We ran PBEsol on a hydrogen substitutional on antimony in zinc-blende AlSb (charge q = 0, off-site relaxation of H, quasi-interstitial beside the vacant site) and found that its closest H···Al contact distance among Al atoms adjacent to H or to its site before relaxation is 1.63 Å, its d(H–Al) for the 2nd–3rd closest Al neighboring H or its starting site is 2.86 Å, its distance r(H–Al) to the 4th nearest Al (counting atoms neighbouring H or its site before relaxation) is 3.50 Å and its distance r(H–Sb) to the 2 nearest Sb atoms adjacent to H or to its site before relaxation is 3.53 Å.